Within PBE0, LuHgF5 in C2/c is found to have a mean atomic volume of 17.9 Å^3/atom. Li₂GeSe₃ in Cmc2₁, no. 36 was studied in r2SCAN+rVV10, where its shear modulus equals 13 GPa and its tensile modulus equals 35 GPa. Within r2SCAN, intrinsic part, bands filled at 300 K, Ta₁₂C₇N in P1, no. 1 is found to have a σSH (r2SCAN) of -740 ħ/e S/cm and an unconventional spin Hall conductivity (r²SCAN, spin polarisation along the spin flow) of 482 ħ/e S/cm. CdVO₃ in P-1, no. 2 was studied in r2SCAN+U, where its heat of formation equals -2.04 eV/atom. La₆TeO₁₂ in R-3, no. 148 (temperature: 900, bands: hse06, carriers: electrons, doping: 19) was studied in r2SCAN's bands fitted to HSE06's (with spin-orbit coupling), where its HSE06 band gap of the underlying bands, including spin–orbit coupling equals 4.57 eV. AgGaGe₂P₄ in I-4, no. 82 (temperature: 300, grain: 50) was studied in DFT-r2SCAN, where its lattice thermal conductivity along the most conductive direction at 300 K (BTE, r2SCAN) equals 19.74 W/(m K), its directionally averaged lattice thermal conductivity κl at 300 K for a monoisotopic composition (Peierls–Boltzmann equation, r2SCAN) equals 19.49 W/(m K), its 4ph scattering rate Γ_4ph normalised by the total rate for heat-carrying modes at 300 K (BTE with r2SCAN force constants) equals 10.7 %, its r2SCAN BTE mean free path Λ50 at 50% thermal conductivity accumulation at 300 K equals 249.4 nm, its lattice thermal conductivity along the a axis at 300 K from the Boltzmann transport equation with r2SCAN equals 19.74 W/(m K) and its lattice contribution to the thermal conductivity along b at 300 K (Boltzmann transport, r2SCAN meta-GGA) equals 19.74 W/(m K). MgGa₂N₂ in P3m1, no. 156 was studied in DFT-HSE06, where its theoretical electronic band gap equals 2.11 eV. Rb5O in P4/mbm (spin-orbit: if heavy) was studied in DFT-r2SCAN, where its minimum eigenvalue of the electron-phonon resistivity tensor ρe-ph at 300 K equals 6.64 μΩ-cm, its electrical resistivity anisotropy ratio (max/min) equals 3.70, its ρph(77 K) from Ziman's formula (r2SCAN, with any SOC correction) equals 2.87 μΩ-cm, its d ln ρe-ph/dT at T = 300 K (r2SCAN, SOC-corrected where applicable) equals 0.344 % per K, its τ_Drude (300 K, r2SCAN, SOC-corrected where applicable) equals 56.9 fs and its unscreened plasma frequency (r2SCAN, spin-orbit corrected where applicable) equals 2.58 eV. Hf(CN₂)F₂ in P4/mmm, no. 123 was studied in r2SCANh, where its theoretical electronic band gap equals 3.58 eV. A (100)-oriented surface of KTaSb₂O₆ in Pa-3, no. 205 was studied in DFT-r2SCAN, where its VBM depth below vacuum equals 4.89 eV. Within Boltzmann equation in PET-MAD, on a structure that the potential relaxed and DFT didn't, K₂Hg₂Cd₄Te₄Se₃ in P4₂nm, no. 102 (temperature: 300) is found to have an average phonon broadening relative to mode frequency at 300 K from the BTE with a machine-learning force field of 17.42 %. Ca₆Ta₇N₁₄ in P-1, no. 2 was studied in DFT-r2SCAN, where its theoretical electronic band gap equals 0.00 eV. Mg₂AsP in P2₁2₁2₁, no. 19 was studied in DFT-r2SCAN, where its crystallographic density Dx equals 3.01 g/cm^3, its energy relative to the most stable decomposition products equals 135 meV per atom and its crystal binding energy relative to isolated atoms equals 2.98 eV/atom. Within r2SCAN with independent particles and G0W0's gap, at 589 nm, CaYTa₂O₃N₃ in R3, no. 146 (gap: G0W0, wavelength: 589, thickness: 500) is found to have an index of refraction at λ = 589 nm (if hν is below the direct bandgap) of 2.66 and a Δn at 589 nm (for hν < direct Eg) of 0.293. Within DFT-HSE06, KHg₂NbMo₂Te₂Se₄ in Cmcm, no. 63 is found to have a theoretical Eg (direct) of 1.12 eV. Within DFT-r2SCAN, Pd2BeSi in P21 (spin-orbit: if heavy) is found to have a logarithmic average phonon frequency ω_log in r2SCAN, including any spin-orbit correction of 22.6 meV and a product λ⟨ω²⟩ of EPC constant and mean square phonon frequency in r2SCAN, with any SOC correction of 236 meV². Within DFT-r2SCAN, KCaCdAlS₄ in Pc, no. 7 is found to have an electronic part of the relative permittivity (εel) of 4.27, a lowest optical phonon frequency ω_opt(Γ) of 54 cm^-1, a maximum phonon frequency ω_max at Γ (with NAC) of 494 cm^-1 and an average polar-mode frequency ⟨ω⟩ of 167 cm^-1. Within DFT-r2SCAN, Cs₃YSb₂ in Ibam, no. 72 is found to have a crystallographic density Dx of 3.95 g/cm^3, an energy relative to the most stable decomposition products of -16 meV per atom and a crystal binding energy relative to isolated atoms of 2.71 eV/atom. Within DFT-r2SCAN, orthorhombic inverse perovskite Ca₃SiO in Pnma, no. 62 is found to have a heat of formation of -1.65 eV/atom. NiPS in Pbcn, no. 60 (temperature: 300) was studied in r2SCAN+rVV10, where its lattice thermal conductivity κL in the c direction at 300 K from the phonon BTE with the r2SCAN functional equals 29.81 W/(m K). Within isotropic Eliashberg theory in r2SCAN, AlB2-type vanadium diboride is found to have a superconducting transition temperature from isotropic Eliashberg theory of 0.0 K. Within DFT-r2SCAN, Ni3CuBe4 in Im-3m is found to have a shear modulus of 82 GPa and a tensile modulus of 214 GPa. Within DFT-r2SCAN, SiC (carborundum) in P6₃, no. 173 is found to have a shear modulus of 189 GPa and a tensile modulus of 442 GPa. Experimentally, SiC (phase not stated) has a Young's modulus of 400 GPa (whisker). Experimentally, SiC (α, P63mc) has a shear modulus of 165 GPa. Pa₃Ge in Pm-3m, no. 221 was studied in DFT-PBEsol, where its heat of formation equals -0.33 eV/atom. Within r2SCAN+rVV10, ZrPt3 in R-3m is found to have a theoretical electronic band gap of 0.00 eV. Within DFT-r2SCAN, a (011)-oriented surface of YTcRu in Cmcm, no. 63 is found to have a surface formation energy of 2.03 J m⁻². The (100) surface of Cs2HgSiTe4 in C2 was studied in r2SCAN+rVV10, where its surface formation energy equals 0.25 J m⁻². NaAgGaAlO₄ in P3m1, no. 156 was studied in r2SCAN+rVV10, averaged at 300 K, where its average effective mass of holes equals 2.82 m_0. Within DFT-r2SCAN, Nb₂Ni in P4₂/mnm, no. 136 is found to have a crystallographic density Dx of 8.76 g/cm^3, an energy relative to the most stable decomposition products of 50 meV per atom, a crystal binding energy relative to isolated atoms of 5.96 eV/atom and a DOS(EF) of 0.89 per eV per atom. Within DFT-r2SCAN, MnPtO4 in P2/m is found to have a highest magnetic moment on any atom of 2.46 μB, a saturation magnetisation μ_0M_s of 0.00 T and an energetic preference for ferromagnetism over the lowest-lying alternative ordering of -19 meV per magnetic atom. Within DFT-r2SCAN, RbKHfTaON₃ in R3m, no. 160 is found to have a net magnetization of 0.00 μB/atom. YSiO in R-3m (temperature: 300) was studied in Boltzmann equation in PET-MAD, on a structure that the potential relaxed and DFT didn't, where its coherence (tunnelling) conductivity normalised to total κL at 300 K (BTE, MLIP force constants) equals 1.35 %, its proportion of heat-carrying phonon scattering due to 4-phonon interactions at 300 K (Peierls-Boltzmann equation, machine-learning force field) equals 4.7 %, its phonon mean-free-path at a normalised accumulated thermal conductivity of 0.5 at 300 K (Peierls–Boltzmann equation, ML interatomic potential) equals 25.1 nm, its a-axis lattice thermal conductivity at 300 K (BTE, machine-learned potential) equals 13.13 W/(m K), its lattice contribution to the thermal conductivity along b at 300 K (Boltzmann transport, ML interatomic potential) equals 13.13 W/(m K) and its MLIP-based BTE lattice thermal conductivity along c at 300 K equals 4.43 W/(m K).